Task: estimate the r2SCAN meta-GGA result for GaSb₃P₃As (Pm) (remark: doubtful: it relaxed to a cell whose proportions differ from the given one's by over 8%).
Answer: density of electronic states g(E) within roughly 0.2 eV on either side of the Fermi level 0.145 states/eV per atom

Task: estimate the r2SCAN meta-GGA result for ScGe3 (Cmcm).
Answer: density of electronic states g(E) within roughly 0.2 eV on either side of the Fermi level 0.320 states/eV per atom